A surface O atom (bonded to 3 Zn, and to Si of the adsorbate; 0.2 Å above the adsorbate-free surface's top heavy atom) beside reacted SiMe3Cl (split into C3H9Si (on O) and Cl (on Zn)) on bare wurtzite ZnO(10-10) surface (adsorption density 0.75 nm⁻²) was studied in r2SCAN+rVV10 (remark: other products may be lower), where its shortest O–Zn bond equals 2.05 Å, its longest O–Zn bond equals 2.10 Å and its r(O_surf–Si_ads) equals 1.70 Å.